CaMg2At6 (space group C2/m) / r2SCAN+rVV10 / mean Bader atomic volume of calcium: 14.7 Å3 / mean Bader atomic volume of magnesium: 7.1 Å3 / mean Bader atomic volume of astatine: 54.2 Å3
VCoNiZn (space group F-43m) / DFT-r2SCAN / interband contribution to ε2 at 3 eV: 26 / interband contribution to ε2 at 5 eV: 5.6
monoclinic LiSbPo₂ (space group C2/c, no. 15) / r2SCAN+rVV10 / DOS at EF: 0.12 per eV per atom
Li2CuTaS4 (space group Pmn21) / r2SCAN shifted to the HSE06 gap / n (E ∥ a, λ = 589 nm): 2.81 / refractive index nb at 589 nm: 2.46 / refractive index n in the crystallographic c direction at λ = 589 nm: 2.76
cubic NbOsSb (space group F4̄3m, no. 216) / r2SCAN + SOC / r2SCAN band gap with spin-orbit coupling: 0.44 eV
orthorhombic La₃SiO₂N₃ (space group Fmm2, no. 42) / r2SCAN shifted to the HSE06 gap / zero-frequency electronic refractive index: 2.42 / electronic part of the relative permittivity (εel): 5.87 / index of refraction n for 589 nm light: 2.53 / birefringence Δn at long wavelengths: 0.030 / double refraction for 589 nm light: 0.031 / E_onset (direct absorption, α = 1/μm): 3.16 eV
triclinic Na₂Se₂O₇ (space group P1̄, no. 2) / DFT-r2SCAN / 11 component of the elastic stiffness tensor in Voigt notation: 43.4 GPa / 12 component of the elastic stiffness tensor in Voigt notation: 19.6 GPa / 13 component of the elastic stiffness tensor in Voigt notation: 18.7 GPa / 22 component of the elastic stiffness tensor in Voigt notation: 72.7 GPa / 23 component of the elastic stiffness tensor in Voigt notation: 12.6 GPa / 33 component of the elastic stiffness tensor in Voigt notation: 58.3 GPa
C14H14MnN10 (space group P21/c) / r2SCAN+rVV10 / net magnetization: 0.0 μB/atom